Ta₂WVS₈ (P6̄m2, hexagonal), Nb_Ta defect, substitution level 1/6 by r2SCAN (remark: doubtful) -> total spin magnetic moment of the cell 6.441 Bohr magnetons
MoPO₄ (Cmcm, orthorhombic), neutral Moᵢ defect, vs. pure elements, 48 atoms/cell by HSE06 (remark: not the ground state; doubtful: it includes the strain energy of another functional's geometry) -> formation energy E_f 5.51 eV
double perovskite MgLa₂GeO₆, Zr_La defect, substitution level 1/6 by mTASK -> total spin magnetic moment of the cell 1 Bohr magnetons, maximum local spin moment 0.746 Bohr magnetons
FeRhNi₆ (P4/mmm, tetragonal), neutral Rh_Fe defect, 32 atoms per supercell by PBEsol -> density of states within about 0.4 eV of the Fermi energy 1.362 states/eV per atom, DOS spin polarization near EF -42.25 %, total spin magnetic moment of the cell 28.11 Bohr magnetons, maximum local spin moment 2.895 Bohr magnetons
RuCo₂NiRh₂Al₆ (Pmm2, orthorhombic) by PBEsol -> polycrystalline P-wave velocity 6.935 km/s, shear sound speed (polycrystalline) 3.923 km/s, Debye temperature derived from elastic moduli 562.0 K
Y₃AsS₂ (P3̄m1, trigonal), (112̄0) surface plane, slab thickness = 9.8 Å by HSE06 -> calculated band gap 0.00 eV
Au₂Cu (I4/mmm, tetragonal), Pd_Au defect, substitution level 1/18 by PBEsol (remark: doubtful: the cells may differ in a second way, such as a distortion that only some of them made, so their differences needn't come from the stated change) -> density of states within about 0.4 eV of the Fermi energy 0.259 states/eV per atom
SrNi₆P₂ (P4/mmm, tetragonal), neutral Vac_Ni defect (12-fold site), vs. pure elements, 36 atoms/cell by MACE-MPA-0 (machine-learned potential) -> formation energy E_f 0.93 eV
CaMg₄La₅ (P4/mmm, tetragonal) by r2SCAN -> calculated band gap 0.00 eV
NiSiO3 (C2/c), (001) surface, 7.3 Å film by PBEsol+DMFT -> maximum long-time d-shell magnetic moment in the paramagnetic phase 1.916 Bohr magnetons, largest instantaneous d-shell magnetic moment 1.939 Bohr magnetons
Na₈SbSe₇ (P6̄m2, hexagonal), short dopant–dopant distance by r2SCAN+rVV10 -> total spin magnetic moment of the cell 2 Bohr magnetons, maximum local spin moment 0.355 Bohr magnetons
CsSrBi (P4/nmm, tetragonal), (101) surface plane, slab thickness = 9.6 Å by WC (remark: doubtful: it includes the strain energy of another functional's geometry) -> specific surface energy 0.30 J m⁻²
ZrGe₂O₆ (C2/c, monoclinic), Sc_Zr defect, substitution level 1/4 by PBEsol -> total spin magnetic moment of the cell 1 Bohr magnetons, maximum local spin moment 0.181 Bohr magnetons
Ru₂Ir₂Co₅Pt (C2/m, monoclinic) by TM (remark: doubtful: it includes the strain energy of another functional's geometry) -> enthalpy of formation 0.11 eV/atom
CaCu2GeSe4 (I-42m) by HSE06 -> calculated direct gap Eg,dir 1.828 eV
D022 vanadium trialuminide, Zr_Al defect (site 2 of 2), 3.7% Zr-doped by HSE06 -> density of states within about 0.4 eV of the Fermi energy 0.155 states/eV per atom
ordered Cd₀.₂Hg₀.₄Zn₀.₄Se (R3m, rhombohedral), (112̄0) surface plane, slab thickness = 8.4 Å by PBEsol -> electron affinity 4.47 eV
RbHg₂F₅ (Immm, orthorhombic), Ga_Hg defect, substitution level 1/10 by r2SCAN -> unit-cell parameter a 3.571 Å, b lattice parameter 5.897 Å, lattice constant c 12.20 Å, average of the 7 shortest interatomic distances from the doping site 2.178 Å, change in cell volume per atom 0.267 %
CuInGeO₄ (Cc, monoclinic), Cr_Ge defect, substitution level 1/4 by PBEsol -> calculated HOMO-LUMO gap 0.160 eV
orthorhombic MnCoGe, (010) surface plane, slab thickness = 7.4 Å by HSE06 -> density of states within about 0.2 eV of the Fermi energy 0.222 states/eV per atom, DOS spin polarization near EF -3.60 %, maximum local spin moment 4.147 Bohr magnetons
WCo₂Ni (I4̄m2, tetragonal), neutral Ni_Co defect (site 2 of 2), vs. pure elements, 36 atoms/cell by PET-OMat-S (machine-learned potential) -> formation energy E_f -0.17 eV
LiBrF₄ (I4̄, tetragonal), neutral Vac_F defect, vs. pure elements, 48 atoms/cell by LDA (remark: doubtful: it includes the strain energy of another functional's geometry) -> formation energy E_f 2.92 eV
MoRu₃ (Cmcm, orthorhombic) by PBEsol -> density of states within about 0.4 eV of the Fermi energy 0.961 states/eV per atom
Y2PTe (P63/mmc), (11-20) surface, 8.1 Å film by r2SCAN+SOC -> WF 3.39 eV